When Pb5SSe3Te (I4mm, #107) is calculated with r²SCAN, the ΔEf is -0.62 eV per atom.

We ran r²SCAN on BeCd4SSe4 (R3m, #160) (remark: without LO-TO splitting) and found that its highest Γ-point phonon frequency is 528 cm^-1.

We ran r²SCAN on Ta2AgGa5 (P4/mmm) (on the lattice of Ta2AgAl5) and found that its ⟨dNN⟩ is 2.751 angstrom and its Ga-site bond length averaged over the 12 nearest neighbours is 2.856 angstrom.

When Mg2AlIn3O8 (R-3m) (on the lattice of Mg2AlGa3O8) is calculated with r²SCAN, the ⟨dNN⟩ is 1.909 angstrom and the In-site bond length averaged over the 6 nearest neighbours is 2.075 angstrom.